First-principles data

vacancy-ordered double perovskite Rb2HfCl6 (Fm-3m) | PET-OMat-S+D3(BJ) (machine-learned potential) | bulk elastic modulus: 14 GPa
NiHgF3 (Pm-3m) | PBE+U | bulk elastic modulus: 83 GPa
ZrNb5CN5 (P4mm) | MACE-MPA-0 (machine-learned potential) | bulk elastic modulus: 292 GPa
SrCa4S5 (R-3m) | PET-OMAD-S (machine-learned potential) | bulk elastic modulus: 59 GPa
Bi2Ga2Al2Se9 (Pbam) | MACE-MPA-0 (machine-learned potential) | bulk elastic modulus: 26 GPa
BaCa2Sb2 (P-3m1), on the lattice of BaCa2Bi2 | PET-OMat-S (machine-learned potential) | bulk elastic modulus: 24 GPa
In2Al5As7 (I-4m2) | PET-MAD-S 1.6 (machine-learned potential) | bulk elastic modulus: 65 GPa
KAlZr2O6 (Amm2) | SevenNet-l3i5 (machine-learned potential) | bulk elastic modulus: 64 GPa
AlGa3Bi4 (P-43m) | PET-MAD-S 1.6 (machine-learned potential) | bulk elastic modulus: 41 GPa
TaRuCo2 (P4/mmm) | MACE-MPA-0 (machine-learned potential) | bulk elastic modulus: 251 GPa
In2GaSb3 (I-4m2) | PBEsol | bulk elastic modulus: 45 GPa
Ti3SSe5 (P3m1) | optB88-vdW | bulk elastic modulus: 37 GPa
In3B2AlSb6 (C222) | SevenNet-0 (machine-learned potential) (remark: doubtful: it relaxed to a cell whose proportions differ from the given one's by over 8%) | bulk elastic modulus: 47 GPa
Ca2La (Fd-3m) | PET-OMAD-S (machine-learned potential) | bulk elastic modulus: 46 GPa
WSe2 (P6_3/mmc), on the lattice of WS2 | optB88-vdW | bulk elastic modulus: 113 GPa; vs measured: unstrained WSe2 (P63/mmc): bulk modulus = 72 GPa
CaF2-type NiSi2 | PBE | bulk elastic modulus: 144 GPa